Calculated properties

## Ta4N5 in I4/m, (0 0 1) slab, 4.3 Å slab
GGA-PBEsol results
work function Φ: 3.10 eV

## Ga2ScInO6 in R3, neutral In vacancy defect, 40-atom host supercell
r²SCAN results
total magnetic moment per cell: 3 μ_B
largest local spin magnetic moment μ_spin: 0.509 μ_B

## pyrite-type RhSe2 in Pa-3, (001) surface, 12.2 Å film
GGA-PBE results
computed bandgap: 0.00 eV
observed: RhSe2 (IrSe2 structure, Pnma): optical gap 0.6 eV (polycrystal, n-type)

## Co3Al4 in C2/m, (001) surface, 13.5 Å film
PW91 results
D(E) averaged from about 0.2 eV below to about 0.2 eV above EF: 0.970 states/eV per atom

## Zn2InAl3O8 in P1, neutral O vacancy defect (site 5 of 8), 28-atom host supercell
GGA-PBEsol results
computed largest gap near EF: 2.081 eV
computed energy gap between occupied and unoccupied states: 2.081 eV

## Na2TaNbO6 in R-3, neutral Nb vacancy defect, 40-atom host supercell
GGA-PBEsol results
average outward displacement of the defect's nearest neighbors: -0.031 Å
maximum change in position of a host atom: 0.327 Å

## Zr2N in P4_2/mnm, (1 0 0) slab, 8.1 Å slab
GGA-PBEsol results
D(E) averaged from about 0.2 eV below to about 0.2 eV above EF: 1.048 states/eV per atom

## ordered Sr0.75Ca0.25 in P6_3/mmc
r²SCAN results
atomic volume: 53.3 Å³ per atom

## W2MoS3Se3 in Cm, two-dimensional crystal, 2-layer stack
PBE+D3(BJ) results
remark: doubtful
IP: 5.36 eV

## Sb2AsClBr2 in Pmn21
MACE-MPA-0+D3(BJ) (machine-learned potential) results
remark: doubtful: the cell's symmetry or starting geometry may have kept it from a lower structure
formation energy from the elements: -0.50 eV per atom

## InFe3O6 in R3, Co substituting for Fe (site 3 of 3), 1 in 12
GGA-PBEsol results
remark: doubtful
substitution energy: 0.69 eV

## ordered Si0.5Ge0.25Sn0.25 in P3m1, Bi dopant on a Ge site, 1 in every 9 substituted
LDA results
remark: doubtful: it includes the strain energy of another functional's geometry
substitution energy: 1.20 eV

## Ta2Mo3 in Fmmm
r²SCAN results
D(E) averaged from about 0.2 eV below to about 0.2 eV above EF: 0.558 states/eV per atom

## SnGe2SeTe2 in P3m1, (11-20) slab, 4.2 Å slab
GGA-PBEsol results
IP: 4.82 eV

## Pd4Au3Ag2In3 in Imm2
MACE-MPA-0 (machine-learned potential) results
formation energy from the elements: -0.32 eV per atom

## MnGeCl6 in R3
rev-vdW-DF2 results
largest local spin magnetic moment μ_spin: 4.369 μ_B